SevenNet-l3i5 (machine-learned potential) gives orthorhombic Ir6Zn3AlGa2 (Immm) a formation energy of -0.43 eV per atom.
DFT-r2SCAN gives triclinic Mg2ZnCd3Se6 (P1) a formation energy of -1.01 eV per atom.
r²SCAN+rVV10 predicts that trigonal Sn3Ge2Si3 (P3m1) has a formation energy of 0.18 eV per atom.
PET-MAD-S 1.6 (machine-learned potential) predicts that chalcopyrite AgGaSe2 has a formation energy of -0.54 eV per atom. In the lab, it shows a formation enthalpy of -239.4 kJ/mol, or -0.6203 eV/atom (298 K, EMF).
DFT-HSE06 gives tetragonal Pb2ScNbO6 (P4/mmm) (remark: doubtful: it includes the strain energy of another functional's geometry) a formation energy of -2.29 eV per atom.
DFT-HSE06 gives tetragonal YSc2In3 (P4/mmm) (remark: doubtful: it includes the strain energy of another functional's geometry) a formation energy of -0.51 eV per atom.
DFT (LDA) predicts that orthorhombic MgMn2Se2Te (Imm2) (remark: not the ground state; doubtful: it includes the strain energy of another functional's geometry) has a formation energy of -0.16 eV per atom.
DFT-r2SCAN gives trigonal MgAu3In2 (P-3m1) a formation energy of -0.30 eV per atom.
DFT-r2SCAN gives tetragonal Mg4ZnO5 (I4/m) a formation energy of -2.69 eV per atom.
r²SCAN+SOC predicts that orthorhombic Ca2CdZnTe2Se2 (Pmm2) has a formation energy of -1.18 eV per atom.
PET-MAD-S 1.6 (machine-learned potential) predicts that orthorhombic Cd5S2Se3 (Imm2) has a formation energy of -0.79 eV per atom.
TPSS gives tetragonal TiRuNiAl (P4mm) a formation energy of -0.66 eV per atom.
DFT (LDA) gives rhombohedral Mg2HgZn2Se5 (R3m) (remark: doubtful: it includes the strain energy of another functional's geometry) a formation energy of -0.76 eV per atom.
DFT (LDA) gives monoclinic Cu2Sc2STe3 (C2) a formation energy of -0.88 eV per atom.
PET-MAD-S 1.6 (machine-learned potential) gives tetragonal CuAgZnGeS4 (I-4) a formation energy of -0.53 eV per atom.
SCAN+rVV10 gives monoclinic LuInNb2O8 (Cm) (remark: doubtful: it includes the strain energy of another functional's geometry) a formation energy of -2.98 eV per atom.